Simulation summary

[HSE06 on r2SCAN+rVV10 geometries] wurtzite ZnO with Ca on 25% of the cation sites, stress-free, one quasi-random Zn36Ca12O48 cell (remark: this method missed its lab check): computed VBM–CBM gap (counting any defect levels) = 3.15 eV
[r2SCAN+rVV10] native copper oxide modeled as Cu₂O(100) with 5.6 bridging OH nm⁻², reaction Hf(OiPr)4 → Hf(OiPr)3* + OiPr* (with further changes of bonds; Hf(OiPr)4 = tetraisopropoxohafnium), slab cell with a surface area of 1.43 nm² (remark: crowded by its periodic images): dTS(Hf–O) of the bond formed in the reaction = 2.04 Å, dTS(O–Cu) of the bond formed in the reaction = 1.84 Å, dTS(Hf–O) of the bond cleaved in the reaction = 3.10 Å, TS imaginary frequency (lower bound) = 34 cm⁻¹